[DFT-r2SCAN] CaCu₄Ga (Cmmm): states at the Fermi level per eV per atom of its element (Ca 3d) = 0.43, states at the Fermi level per eV per atom of its element (Cu 3d) = 0.11, states at the Fermi level per eV per atom of its element (Ga 4s) = 0.059, states at the Fermi level per eV per atom of its element (Ga 4p) = 0.71
[DFT-r2SCAN] ScTiAu₄ (P4/mmm): states at the Fermi level per eV per atom of its element (Sc 3d) = 0.30, states at the Fermi level per eV per atom of its element (Ti 3d) = 1.07, states at the Fermi level per eV per atom of its element (Au 5d) = 0.034
[DFT-r2SCAN] C15 YRh₂: states at the Fermi level per eV per atom of its element (Y 4d) = 0.31, states at the Fermi level per eV per atom of its element (Rh 4d) = 0.49
[DFT-r2SCAN] YNi₄Rh₂ (I4/mmm): states at the Fermi level per eV per atom of its element (Y 4d) = 0.22, states at the Fermi level per eV per atom of its element (Ni 3d) = 0.70, states at the Fermi level per eV per atom of its element (Rh 4d) = 1.07
[DFT-r2SCAN] Pd2InGa (P4/mmm): states at the Fermi level per eV per atom of its element (Pd 4d) = 0.23, states at the Fermi level per eV per atom of its element (In 5s) = 0.15, states at the Fermi level per eV per atom of its element (In 5p) = 0.30, states at the Fermi level per eV per atom of its element (Ga 4s) = 0.14, states at the Fermi level per eV per atom of its element (Ga 4p) = 0.27
[DFT-r2SCAN] Y₆RhGa₂ (P6̄2m): states at the Fermi level per eV per atom of its element (Y 4d) = 0.43, states at the Fermi level per eV per atom of its element (Rh 4d) = 0.10, states at the Fermi level per eV per atom of its element (Ga 4s) = 0.007, states at the Fermi level per eV per atom of its element (Ga 4p) = 0.29
[DFT-r2SCAN] Sc₂Zr₃Ru₂ (C2/m): states at the Fermi level per eV per atom of its element (Sc 3d) = 1.10, states at the Fermi level per eV per atom of its element (Zr 4d) = 0.92, states at the Fermi level per eV per atom of its element (Ru 4d) = 0.39
[DFT-r2SCAN] Au3Zn5 (Cmmm): states at the Fermi level per eV per atom of its element (Au 5d) = 0.051, states at the Fermi level per eV per atom of its element (Zn 3d) = 0.006
[DFT-r2SCAN] ScHf₂Pt₉ (P4/mmm): states at the Fermi level per eV per atom of its element (Sc 3d) = 0.043, states at the Fermi level per eV per atom of its element (Hf 5d) = 0.058, states at the Fermi level per eV per atom of its element (Pt 5d) = 0.38
[DFT-r2SCAN] Nb₂GeB (P6₃/mmc): states at the Fermi level per eV per atom of its element (Nb 4d) = 0.77, states at the Fermi level per eV per atom of its element (Ge 4s) = 0.008, states at the Fermi level per eV per atom of its element (Ge 4p) = 0.28, states at the Fermi level per eV per atom of its element (B 2p) = 0.067
[DFT-r2SCAN] Zr₂Ni₇ (C2/m): states at the Fermi level per eV per atom of its element (Zr 4d) = 0.64, states at the Fermi level per eV per atom of its element (Ni 3d) = 0.71
[DFT-r2SCAN] ScCu₁₂ (I4/mmm): states at the Fermi level per eV per atom of its element (Sc 3d) = 1.05, states at the Fermi level per eV per atom of its element (Cu 3d) = 0.11
[DFT-r2SCAN] TiVB₂ (Amm2): states at the Fermi level per eV per atom of its element (Ti 3d) = 0.71, states at the Fermi level per eV per atom of its element (V 3d) = 0.98, states at the Fermi level per eV per atom of its element (B 2p) = 0.064
[DFT-r2SCAN] CuAu₁₂Zn₃ (P4/mmm): states at the Fermi level per eV per atom of its element (Cu 3d) = 0.067, states at the Fermi level per eV per atom of its element (Au 5d) = 0.11, states at the Fermi level per eV per atom of its element (Zn 3d) = 0.003
[DFT-r2SCAN] LaNi₂Sn₂ (P4/nmm): states at the Fermi level per eV per atom of its element (La 5d) = 0.78, states at the Fermi level per eV per atom of its element (La 4f) = 0.090, states at the Fermi level per eV per atom of its element (Ni 3d) = 0.62, states at the Fermi level per eV per atom of its element (Sn 5s) = 0.036, states at the Fermi level per eV per atom of its element (Sn 5p) = 0.39
[DFT-r2SCAN] Ga₇Sn (I4/mmm): states at the Fermi level per eV per atom of its element (Ga 4s) = 0.11, states at the Fermi level per eV per atom of its element (Ga 4p) = 0.25, states at the Fermi level per eV per atom of its element (Sn 5s) = 0.088, states at the Fermi level per eV per atom of its element (Sn 5p) = 0.31